compound; case; theory; remark; dissociation energy at 0 K [eV]
gas-phase dissociation CF3CH2CHF2⁺ → CF3CH2⁺ (rearranged) + CHF2; parent molecule: 1,1,1,3,3-pentafluoropropane; ωB97M-V//ωB97X-D3(BJ); "not checked against measurements; the ion is at best metastable"; 0.97
gas-phase dissociation imidazole⁺ → C3H3N2⁺ (SMILES C1=CN=C[N]1) + H; -; ωB97M-V//ωB97X-D3(BJ); not checked against measurements; 4.93
gas-phase dissociation SiF3(OPh)⁻ → SiF3 + OPh⁻; -; ωB97M-V//ωB97X-D3(BJ); "not checked against measurements; the ion is at best metastable"; 2.04
reaction FeI(CO)3⁺(g) → FeI(CO)2(g) + CO⁺(g); -; ωB97M-V//ωB97X-D3(BJ); "not checked against measurements; far from the other functionals; a ground state's spin is unsure"; 7.28
loss of Br⁻ from gaseous GeF3Br⁻ to give GeF3; -; ωB97M-V//ωB97X-D3(BJ); not checked against measurements; 1.96
gas-phase dissociation GeH2⁺ (in loosely held pieces) → GeH + H⁺; -; ωB97M-V//ωB97X-D3(BJ); not checked against measurements; 7.61
loss of Cl⁺ from gas-phase MoClBr4⁺ leaving neutral MoBr4; -; ωB97M-V//ωB97X-D3(BJ); "not checked against measurements; unsure, as CCSD(T) disagrees; a ground state's spin is unsure"; 5.49
gas-phase fragmentation [Mo(CO)2(NO)]⁺ → [Mo(CO)(NO)]⁺ + CO; -; ωB97M-V//ωB97X-D3(BJ); "not checked against measurements; unsure, as CCSD(T) disagrees; spin-contaminated"; 1.83
the gas-phase dissociation RhF(CO)3⁺ → RhF(CO)2 + CO⁺; -; ωB97M-V//ωB97X-D3(BJ); not checked against measurements; 6.50
gas-phase dissociation Zn(OMe)2⁺ → Zn(OMe) + OCH3⁺ (rearranged); -; ωB97M-V//ωB97X-D3(BJ); not checked against measurements; 1.20
gas-phase dissociation NiCl2(NMe3)⁺ (in loosely held pieces) → NiCl2 + NMe3⁺; -; ωB97M-V//ωB97X-D3(BJ); not checked against measurements; 0.30
loss of F⁻ from gaseous WF4⁻ to give WF3; -; ωB97M-V//ωB97X-D3(BJ); "not checked against measurements; a ground state's spin is unsure"; 4.21
the gas-phase dissociation RhOI⁻ → RhO + I⁻; -; ωB97M-V//ωB97X-D3(BJ); not checked against measurements; 2.27
the gas-phase dissociation MoOCl(OH)⁻ → MoO(OH) + Cl⁻; -; ωB97M-V//ωB97X-D3(BJ); not checked against measurements; 2.45
gas-phase fragmentation [W(OH)2]⁺ → [W(OH)]⁺ + OH; -; ωB97M-V//ωB97X-D3(BJ); not checked against measurements; 5.71
loss of Cl⁺ from gas-phase TaF2Cl3⁺ leaving neutral TaF2Cl2; -; ωB97M-V//ωB97X-D3(BJ); not checked against measurements; 6.20
gas-phase dissociation SiH3(StBu)⁻ → SiH3⁻ + StBu; -; ωB97M-V//ωB97X-D3(BJ); "not checked against measurements; the ion is at best metastable"; 1.59
formation of the B(NCO)2⁻ product ion from gas-phase B(NCO)3⁻ by NCO loss; -; ωB97M-V//ωB97X-D3(BJ); not checked against measurements; 4.94
gas-phase dissociation Si(NsBu2)⁻ → Si + NsBu2⁻; -; ωB97M-V//ωB97X-D3(BJ); "not checked against measurements; a ground state's spin is unsure"; 3.13